{"formula": "tetragonal ordered HgS0.8Te0.2", "sg": "I-4m2", "xc": "PBEsol", "isotropic shear modulus μ (Hill approximation) [GPa]": 13.06, "Hill-averaged Young's modulus [GPa]": 36.35, "elastic stiffness constant C11 [GPa]": 82.80, "elastic stiffness constant C12 [GPa]": 36.08, "elastic stiffness constant C13 [GPa]": 49.79, "elastic stiffness constant C33 [GPa]": 64.06}
{"formula": "orthorhombic Al1 As1 Ga3 Sb3", "sg": "Pmm2", "xc": "PBEsol", "isotropic shear modulus μ (Hill approximation) [GPa]": 33.09, "Hill-averaged Young's modulus [GPa]": 82.99, "frequency of the highest optical mode at Γ in the computed cell [1/cm]": 330.1, "ΔH_mix relative to Ga4AsSb3 (Pmm2) and Al4AsSb3 (Pmm2) [meV atom⁻¹]": -5.891, "Voigt-Reuss-Hill Poisson ratio ν_VRH": 0.254, "empirically predicted hardness HV [GPa]": 4.996}